First-principles data

- (112̄0) SrPtTeO₆ surface (P312), t_film = 7.9 Å: r2SCAN surface energy σ 1.60 J m⁻²
- (110) YScIn₂N₄ surface (P4mm), t_film = 9.4 Å: PBEsol surface energy σ 0.93 J m⁻²
- (010) Pt₂AuZn₆ surface (C2/m), t_film = 7.6 Å: PBEsol surface energy σ 1.43 J m⁻²
- (010) YC surface (C2/m), t_film = 8.7 Å: r²SCAN+SOC (remark: doubtful: it includes the strain energy of another functional's geometry) surface energy σ 1.50 J m⁻²
- (010) Cs₂Al₂P₂S surface (C2/m), t_film = 7.9 Å: PBEsol surface energy σ 0.46 J m⁻²
- (001) ordered Zr₀.₂Ti₀.₈ surface (I4/m), t_film = 8.3 Å: optB88-vdW (remark: doubtful: it includes the strain energy of another functional's geometry) surface energy σ 1.82 J m⁻²
- (101̄1) face-centered cubic Au surface, t_film = 12.1 Å: PBEsol surface energy σ 1.01 J m⁻² [expt.: Au (fcc, Fm-3m): mean surface energy = 1.4 J/m²]
- TiFe2Co5 (I4/mmm), (100) surface, 7.7 Å film: r2SCAN (remark: doubtful) surface energy σ 2.40 J m⁻²